DFT results

1. Ga8Te3S5 in P1, Se substituting for S (site 4 of 5), 1 in 10: HSE06+D3(BJ) (remark: doubtful: the cell isn't fully relaxed) calculated widest gap near the Fermi level 1.215 eV, calculated gap between filled and empty levels 1.215 eV
2. Cd4ZnSe2Te3 in Imm2, (010) surface, 8.8 Å film: BEEF-vdW calculated band gap 1.27 eV